DFT results

According to DFT (PBEsol), hcp Rh [P63/mmc] has a density of states within about 0.2 eV of the Fermi level of 1.610 states/eV per atom and a mean Fermi velocity of 4.123 10⁵ m/s. At the DFT (PBE) level, an ultrathin sheet of Sb₂Se₂Te shows a lattice constant a of 4.145 Å, a mean distance to the nearest neighbour of 2.893 Å, a height between the outermost atoms of 7.160 Å and a mean distance from Sb to its 6 nearest neighbours of 2.997 Å. At the DFT (PBEsol) level, a chlorine substitutional on oxygen (Cl_O) (site 3 of 4) in monoclinic ordered Hf₀.₂₅Ti₀.₇₅O₂ [#10] (12.5% Cl) shows a net spin moment of the cell of 0.988 μB and a largest spin moment on one atom of 0.361 μB. According to PET-OMat-S (machine-learned potential), an indium substitutional on aluminum (In_Al) in D03-ordered AlFe₃ (1 in 8) has a substitution energy of 1.69 eV. According to PBEsol+D3(BJ), an ultrathin sheet of trigonal ordered GaSe₀.₅S₀.₅ [#164] (2 layers) has an electron affinity of 3.75 eV. According to HSE06 hybrid DFT, a zinc-blende GaP(110) slab [#216] (3.8 Å film) has a computed band gap of 2.56 eV. Experimentally, bulk GaP (F-43m) has a band gap of 2.26 eV (approximate). According to DFT (PBEsol), a hexagonal Co₃Ge₂(112̄0) slab [#187] (3.9 Å film) has a work function of 4.86 eV. According to HSEsol, a neutral vacancy on the lead sublattice (V_Pb) in orthorhombic ordered PbZr₀.₅Ti₀.₅O₃ [#25] (30-atom cell) has a computed gap between filled and empty levels of 2.095 eV.